Simulation summary

Compound  Symmetry  Method  Result
Sr8Bi4OF2  I4/mmm  HSE06  calculated least direct gap 1.44 eV; calculated band gap with spin-orbit coupling 0.89 eV; calculated least direct gap with spin-orbit coupling 0.89 eV
Cs3NiCl7  P4/mbm  HSE06  calculated least direct gap 1.84 eV; calculated band gap with spin-orbit coupling 1.77 eV
EuB2Se4  I422  HSE06  calculated least direct gap 1.89 eV
AgNpCl6  R-3  HSE06  calculated least direct gap 1.66 eV
Rb2LiCoH6  P-3m1  r2SCAN  calculated least direct gap 2.74 eV
GeVI4  C2/m  HSE06  calculated least direct gap 2.62 eV; calculated band gap with spin-orbit coupling 2.56 eV
CrP2  Cmc21  HSE06  calculated least direct gap 0.41 eV; calculated band gap with spin-orbit coupling 0.25 eV; calculated least direct gap with spin-orbit coupling 0.39 eV
Ba2CaCl6  Immm  HSE06  calculated least direct gap 6.54 eV; calculated band gap with spin-orbit coupling 6.54 eV
C6H11BrN2O  P-1  HSE06  calculated least direct gap 3.93 eV; calculated band gap with spin-orbit coupling 3.85 eV
CaCrSi2O6  C2/c  HSE06  calculated least direct gap 3.09 eV
LiYCdBr6  P-31c  HSE06  calculated least direct gap 4.49 eV; calculated band gap with spin-orbit coupling 4.39 eV
wurtzite manganous oxide  P6_3mc  HSE06  calculated least direct gap 2.00 eV
Gd4Te3Se4  C2/m  r²SCAN+rVV10  calculated least direct gap 1.78 eV; calculated band gap with spin-orbit coupling 1.58 eV
kilchoanite (tricalcium disilicate)  -  HSE06  calculated least direct gap 6.49 eV; calculated band gap with spin-orbit coupling 6.42 eV
Na2Al2SnS6  C2/m  HSE06  calculated least direct gap 2.85 eV; calculated band gap with spin-orbit coupling 2.63 eV; calculated least direct gap with spin-orbit coupling 2.85 eV
Cs2NaAmBr6  Fm-3m  HSE06  calculated least direct gap 2.62 eV